Computed values

[DFT (r2SCAN)] NaInSn₆ (space group Fm3̄m): E_form = 0.1 eV per atom
[DFT (r2SCAN)] Sr₆ZnH₁₂Br₂ (space group P3̄): E_form = -0.8 eV per atom
[r²SCAN+rVV10] (BrCl)2(BrF3) (space group Cm): E_form = -0.5 eV per atom
[HSE06+D3] tetragonal AgI (space group P4/nmm): E_form = -0.3 eV per atom; vs experiment: AgI (phase not stated): formation enthalpy -62.38 kJ/mol, or -0.3233 eV/atom (298 K)